First-principles data

Crystal  Symmetry  Theory  Remark  Bulk elastic modulus [GPa]  lab value
Mo4W3Ta2  P-3m1, no. 164  PET-OMat-S (machine-learned potential)  -  256  -
TaTiMg  P4/nmm, no. 129  PBEsol  -  82  -
Na3SeH  Pm-3m, no. 221  rVV10  -  29  -
Ni4PtFeMn2  Cmmm, no. 65  MACE-MPA-0 (machine-learned potential)  doubtful: it relaxed to a cell whose proportions differ from the given one's by over 8%  156  -
ZrTiSiGe  Pm  PET-OMat-S (machine-learned potential)  -  131  -
Sc3Ir2Co  P-3m1  r2SCAN  -  150  -
IrV3Ti2  R-3m, no. 166  r2SCAN  -  198  -
Al2SSe2  Cm  PET-MAD-S 1.6 (machine-learned potential)  -  33  -
Cu4PdAg3Hf4  I4mm, no. 107  MACE-MPA-0 (machine-learned potential)  -  128  -
MoW2Nb  Immm, no. 71  PBEsol  -  277  -
ZnHg2Te3  I-4m2, no. 119  PET-MAD-S 1.6 (machine-learned potential)  -  42  -
Pt4Cu3Al  C2/m  PBEsol  doubtful: it relaxed to a cell whose proportions differ from the given one's by over 8%  223  -
Pt9Mn2Hf  P4/mmm, no. 123  PBEsol  -  250  -
InN  P4_2/mnm, no. 136  r2SCAN  -  130  InN (wurtzite, P63mc): bulk modulus 126 GPa
CuPt4Ni4  I4/mmm, no. 139  EAM (force field)  -  202  -
Zn2AuLa3  P4/mmm, no. 123  PET-OMAD-S (machine-learned potential)  doubtful: it relaxed to a cell whose proportions differ from the given one's by over 8%  55  -